DFT results

SrCa2Te3 (Immm), (010) surface, 9.6 Å film / SevenNet-0 (machine-learned potential) / γ_surf: 0.25 J/m²
KHClI (Pm), neutral oxygen at an interstitial site (Oᵢ), 32-atom cell / r²SCAN+D3(BJ) / calculated largest Eg near the Fermi energy: 3.182 eV / calculated ε(lowest unoccupied) − ε(highest occupied): 3.182 eV
MgRh4Zn2In (P4/mmm), Au substituting for Mg, 1 in 4 / r²SCAN / a-axis lattice constant: 4.347 Å / lattice parameter c: 6.142 Å / mean distance between the dopant and its 8 nearest neighbours: 2.658 Å / lattice volume change on a per-atom basis: 0.579 %
Ti₃AsSe₃(0001) surface (P6₃/m), 5.3 Å film / PET-OMat-S (machine-learned potential) / γ_surf: 0.80 J/m²
SnGe₈Si₃ (Pm), neutral silicon vacancy (VSi) (site 3 of 3), 24-atom cell, from the pure elements / PBEsol / energy of formation: 2.05 eV
PdSe₂(010) surface (Pa3̄), 15.0 Å film / vdW-DF-cx (remark: doubtful: it includes the strain energy of another functional's geometry) / γ_surf: 0.53 J/m²
VSiSb (P4/nmm) / PBEsol / lowest optical phonon frequency at Γ (imaginary shown as negative): 128.1 cm⁻¹
cubic La2O3 (Ia-3), K substituting for La (site 1 of 2), 1 in 16 / mBEEF (remark: doubtful: it includes the strain energy of another functional's geometry) / energy of substitution: 8.97 eV
Pd₂BaP (I4₁/amd), substitutional zinc impurity at the palladium site (ZnPd), 1 in 16 / r²SCAN / energy of substitution: 0.29 eV
Zr4BN3 (Pm-3m), neutral N vacancy, 32-atom cell / r²SCAN+SOC / DOS within ~0.4 eV of EF: 0.289 states/eV per atom
Bi₅SbS₃Te₆, substitutional selenium impurity at the tellurium site (SeTe) (site 2 of 6) in a sheet, 1 in 12 / WC (remark: doubtful) / ionization potential (IP): 5.17 eV
MoTaTi₄Zr₂Ge₄ (I4mm) / TM / DOS within ~0.4 eV of EF: 0.733 states/eV per atom